DFT results

| Compound | Case | Method | Remark | Result |
|---|---|---|---|---|
| densified amorphous SiO2 | one CO molecule, at one cell's lowest site, centred 2.99 Å from the nearest atom of the undisturbed glass, closest contact O to O 2.91 Å, at rest | r²SCAN+rVV10 | the glass is a bond-switching model | overall charge on the molecule by Bader partitioning -0.01 e; bond length of the molecule 1.134 Å; maximum host-atom displacement 0.09 Å; deformation energy of the glass 0.02 eV |
| SiN:H (amorphous, H content 20 at.%, model Si44N62H26) | one N2 molecule, at one cell's bottleneck, in a ring of 8 Si and 8 N atoms, centred 1.37 Å from the nearest atom of the undisturbed glass, closest contact N to H 2.02 Å, at the transition state | r²SCAN+rVV10 | the glass is a bond-switching model; for the intact gas, which may also react with the glass | overall charge on the molecule by Bader partitioning -0.14 e; bond length of the molecule 1.120 Å; maximum host-atom displacement 0.86 Å; deformation energy of the glass 0.63 eV |
| porous organosilicate glass (SiCOH) with two methyl groups to three Si (modelled as Si27C18O45H54) | one NH3 molecule, at one cell's lowest site, centred 2.56 Å from the nearest atom of the undisturbed glass, closest contact H to O 2.30 Å, at rest | r²SCAN+rVV10 | the glass is a bond-switching model | overall charge on the molecule by Bader partitioning 0.01 e; greatest distance between bonded atoms of the molecule 1.021 Å; maximum host-atom displacement 0.33 Å; deformation energy of the glass 0.03 eV |
| phosphosilicate glass with one P to eight Si (modelled as Si32P4O74) | one triplet O2 molecule, at one cell's lowest site, centred 3.09 Å from the nearest atom of the undisturbed glass, closest contact O to O 3.09 Å, at rest | r²SCAN+rVV10 | the glass is a bond-switching model; the search can miss sites where the gas takes an electron or reacts | overall charge on the molecule by Bader partitioning -0.02 e; proportion of the isolated molecule's spin that remains localised on it 0.99; bond length of the molecule 1.225 Å; maximum host-atom displacement 0.03 Å; deformation energy of the glass 0.00 eV |
| Si2N2O (amorphous) | one H2O molecule, static structure, most stable location in one simulation box, center-to-nearest-atom distance in undisturbed glass: 2.05 Å, shortest contact: O···Si 1.91 Å | r²SCAN+rVV10 | a learned potential made the glass; for the intact gas, which may also react with the glass | overall charge on the molecule by Bader partitioning 0.00 e; greatest distance between bonded atoms of the molecule 0.983 Å; maximum host-atom displacement 0.36 Å; deformation energy of the glass 1.25 eV |
| amorphous HfSiO4 | one N2 molecule, at one cell's lowest site, centred 2.59 Å from the nearest atom of the undisturbed glass, closest contact N to O 2.65 Å, at rest | r²SCAN+rVV10 | a learned potential made the glass | overall charge on the molecule by Bader partitioning -0.02 e; bond length of the molecule 1.111 Å; maximum host-atom displacement 0.14 Å; deformation energy of the glass 0.05 eV |
| amorphous SiOCN with 11 at.% H (Si40O40N18C10H14 model) | one H2O molecule, static structure, most stable location in one simulation box, center-to-nearest-atom distance in undisturbed glass: 1.89 Å, shortest contact: O···H 1.82 Å | r²SCAN+rVV10 | the glass is a bond-switching model; for the intact gas, which may also react with the glass | overall charge on the molecule by Bader partitioning 0.00 e; greatest distance between bonded atoms of the molecule 0.976 Å; maximum host-atom displacement 0.51 Å; deformation energy of the glass 0.05 eV |
| a-SiC:H with 42 at.% H (modeled as Si40C44H60) | one H2O molecule, most stable site in a single supercell, center 2.37 Å from the nearest unperturbed host atom, shortest guest–host distance d(H–H) = 1.56 Å, static | r²SCAN+rVV10 | the glass is a bond-switching model | overall charge on the molecule by Bader partitioning -0.05 e; greatest distance between bonded atoms of the molecule 0.974 Å; maximum host-atom displacement 0.12 Å; deformation energy of the glass 0.04 eV |
| a-BN with sp² hybridization | one NH3 molecule, static structure, most stable location in one simulation box, center-to-nearest-atom distance in undisturbed glass: 2.02 Å, shortest contact: N···B 1.62 Å | r²SCAN+rVV10 | the glass is a bond-switching model; for the intact gas, which may also react with the glass | overall charge on the molecule by Bader partitioning 0.02 e; greatest distance between bonded atoms of the molecule 1.030 Å; maximum host-atom displacement 0.34 Å; deformation energy of the glass 1.07 eV |
| a-C:H with a hydrogen content of 36 at.% (simulation cell C96H54) | one HCl molecule, static structure, most stable location in one simulation box, center-to-nearest-atom distance in undisturbed glass: 2.66 Å, shortest contact: H···C 1.99 Å | r²SCAN+rVV10 | the glass is a bond-switching model; for the intact gas, which may also react with the glass | overall charge on the molecule by Bader partitioning -0.07 e; bond length of the molecule 1.326 Å; maximum host-atom displacement 0.05 Å; deformation energy of the glass 0.01 eV |
| hydrogenated a-Si containing 10 atomic percent hydrogen (represented by H12Si108) | one N2 molecule, static structure, most stable location in one simulation box, center-to-nearest-atom distance in undisturbed glass: 2.61 Å, shortest contact: N···H 2.57 Å | r²SCAN+rVV10 | a learned potential made the glass; for the intact gas, which may also react with the glass | overall charge on the molecule by Bader partitioning -0.07 e; bond length of the molecule 1.114 Å; maximum host-atom displacement 0.08 Å; deformation energy of the glass 0.01 eV |
| FSG (SiOF) with 7 at.% F (modeled as Si36F8O68) | one HF molecule, static structure, most stable location in one simulation box, center-to-nearest-atom distance in undisturbed glass: 2.54 Å, shortest contact: H···F 1.69 Å | r²SCAN+rVV10 | the glass is a bond-switching model | overall charge on the molecule by Bader partitioning -0.01 e; bond length of the molecule 0.942 Å; maximum host-atom displacement 0.15 Å; deformation energy of the glass 0.06 eV |